When 1T-titanium diselenide (-2.4% axial strain in the [1-100] direction) is calculated with HSE06+D3(BJ), the mean density of states in a window of roughly ±0.2 eV centred on E_F is 0.134 states/eV per atom.

When β-TiCu3 (-1.5% axial strain in the [100] direction) is calculated with LDA, the mean density of states in a window of roughly ±0.2 eV centred on E_F is 0.649 states/eV per atom, the strain energy is 2.173 meV per atom and the σ (uniaxial, tension positive) is -3.901 GPa.

We ran LDA on ScPt2Zn (No. 139) (-2.25% axial strain in the [100] direction) and found that its mean density of states in a window of roughly ±0.2 eV centred on E_F is 0.291 states/eV per atom, its average Fermi velocity is 7.333 10⁵ m/s, its strain energy is 3.537 meV per atom and its σ (uniaxial, tension positive) is -3.054 GPa.

When InSeH (P-1) is calculated with HSEsol, the mean density of states in a window of roughly ±0.2 eV centred on E_F is 0.187 states/eV per atom.